Simulation summary

ZnMg₆S₇ (space group R3̄m), -1% uniaxial strain along [0001] by PBEsol => volume 17.0 Å³/atom